HSEsol gives a vacancy of Be next to a vacancy of Be in wurtzite BeO [P63mc] (in its lowest form at each charge) (remark: the spin is unsure; not checked against measurements) a relaxation volume (charge -1, Fermi level at the valence band top) of 4.5 Å³, a relaxation volume (charge -1, Fermi level at the conduction band bottom) of -3.4 Å³, a slope of the formation energy with tensile biaxial strain in the (001) plane (charge -1, Fermi level at the valence band top) of -175 meV/%, a slope of the formation energy with tensile strain under uniaxial stress along [100] (charge -1, Fermi level at the valence band top, minimum over orientations) of -70 meV/% and a slope of the formation energy with tensile strain under uniaxial stress along [100] (charge -1, Fermi level at the valence band top, maximum over orientations) of -59 meV/%.
r2SCAN predicts that barium metatitanate [P4mm] (tetragonal perovskite, [111] uniaxial tensile stress, remaining stresses relaxed to zero) (remark: in r2SCAN the structure is unstable, or nearly so, even before it's strained; the structure may change to another form before the highest stress; on a k-mesh that may miss the band edges) has a computed band gap (at 15% tensile strain) of 3.81 eV and a computed band gap (at 17.5% tensile strain) of 3.86 eV.
r2SCAN+rVV10//rev-vdW-DF2 gives the reaction MoCl5(g) + 9/2 SiH4(g) → MoSi2(s) + 5/2 SiCl2(g) + 9 H2(g) (remark: this method missed its lab check, putting depositions too far uphill) an electronic reaction energy of -0.85 eV, a reaction free energy with each gas at 1 bar (200 °C) of -4.54 eV, a reaction free energy with each gas at 1 bar (300 °C) of -5.23 eV and a reaction free energy with each gas at 1 bar (400 °C) of -5.94 eV.
PBE0-D3(BJ)/SMD//B3LYP-D4 predicts that the aqueous-phase hydrolysis of the Si-O linkage by water in the Si(OH)F2-OSiH3 cluster representing SiO2 (4 additional explicit water molecules, pure water, associative mechanism) (remark: this method missed its lab check; the change with temperature is unreliable) has a log10 of the Eyring rate per bond in s⁻¹ (80 °C, in pure water) of 4.9 and a log10 of the Eyring rate per bond in s⁻¹ (160 °C, in pure water) of 4.5.
CCSD(T)//ωB97X-D3(BJ) gives the gas-phase ligand-exchange reaction WH3Cl2 + SiH4 → WH4Cl + SiH3Cl (remark: not checked against measurements; the saddle lies below the separated products; strong spin-orbit coupling is left out; its basis overbinds saddles with such heavy atoms, so the barrier is probably too low) an activation enthalpy at 298 K (from separated reactants, doublet path) of 68.2 kJ/mol.
r2SCAN gives a Sb dopant on a B site (Sb_B) in cubic boron monoarsenide [F-43m] (overall spin moment 1 μB when the defect charge is +1, 0 μB when it is 0) (remark: such values missed their lab check) a relaxation energy (charge +1, from the geometry of charge 0) of 0.17 eV, a Huang Rhys factor (charge +1, from the geometry of charge 0) of 15, an effective phonon energy (charge +1, along the +1/0 configuration coordinate) of 11 meV, a relaxation energy (charge 0, from the geometry of charge +1) of 0.05 eV, a Huang Rhys factor (charge 0, from the geometry of charge +1) of 6.4 and an effective phonon energy (charge 0, along the +1/0 configuration coordinate) of 8 meV.
PBE0-D3(BJ)/SMD//B3LYP-D4 predicts that In(OH)2(H2O)–OIn(OH)2(H2O) + H2O (aqueous In–O cleavage assisted by NH3, In2O3 cluster model) (3 more waters included explicitly, 1 mol dm⁻³ etchant, proceeds by hydrolysis) (remark: this method missed its lab check; rough, as its top isn't a saddle; the metal has fewer neighbors than in many solids, so may react far more easily than its film; the metal may hold too few waters; ωB97M-V's barriers on metals are below measured ones; forms with a further bridge, which can be much lower, were left out) has a Gibbs energy barrier at 25 °C (largest rise from the reactants or any minimum reached first) of 29.5 kJ/mol and a log10 of the Eyring rate per bond in s⁻¹ (25 °C, 1 mol/L of etchant) of 7.6.
HSE06 on r2SCAN geometries predicts that an O atom (bonded to 3 Ga; 2.39 Å from the defect) at an O vacancy holding two H (charge 0; as two H on metals; the missing O was bonded to 3 Ga; nearest metals Ga at 1.7 Å, Ga at 1.9 Å, Ga at 2.1 Å, Zn at 2.9 Å and Ga at 3.0 Å) in amorphous gallium zinc oxide with an atomic Ga:Zn ratio of 5:1 (remark: such values missed their lab check; a learned potential made the glass) has a quadrupole coupling C_Q of ¹⁷O of 4.77 MHz.